First-principles data

When ordered SnTe0.5Se0.5 [Pmc21, orthorhombic] is calculated with DFT-HSE06, the calculated band gap is 0.85 eV.

We ran r2SCAN+rVV10 on AlIn3Cs4Si2P8 [P222, orthorhombic] and found that its elongation of the equilibrium shape is 1, its flatness of the equilibrium shape is 1.58, its share of the equilibrium shape on its main form of face is 42 %, its mean surface energy of the equilibrium shape is 0.54 J/m², its formation energy of a 5 nm particle is -0.427 eV per atom and its sphericity of the equilibrium shape is 0.91.

We ran DFT-r2SCAN on HfSbN [R-3m, rhombohedral] and found that its shear modulus is 14 GPa and its Young's modulus is 38 GPa.

When BaVO3Cl [Pnma] is calculated with DFT-r2SCAN, the formation energy is -2.89 eV per atom.

We ran r2SCAN+rVV10 on the (10-10) facet of BiBa2LiTe [P63/mmc, hexagonal] and found that its surface energy is 0.52 J/m².

We ran r2SCAN+rVV10 on Ta4Mo3Te14 [P-62c] and found that its barrier to sliding is 1.37 meV/Å² and its barrier to sliding, at the harder gap if there are two is 1.37 meV/Å².

When the (111) facet of GaTaPd2 [Fm-3m, cubic] is calculated with DFT-r2SCAN, the surface energy is 1.54 J/m².

When the (11-20) facet of MnCuS2 [R3m, rhombohedral] is calculated with DFT-r2SCAN, the work function is 5.47 eV.